InGaZnO4 in the amorphous phase, O atom (bonded to 1 Ga and 2 Zn; 3.64 Å from the defect) at interstitial H (charge +1; as a hydroxyl; nearest metals In at 2.5 Å, Ga at 2.5 Å, Zn at 2.5 Å, In at 2.5 Å and In at 3.0 Å) by DFT (r2SCAN) (remark: not checked against measurements; a learned potential made the glass; without the cell's charged background, about 0.2 eV higher per unit of positive charge; with the core hole its sign may differ) → initial-state ΔBE(O 1s) vs. the O mean in the defect-free film 0.48 eV, O 1s binding energy shift without final-state effects, relative to the same atom in the absence of the defect 0.12 eV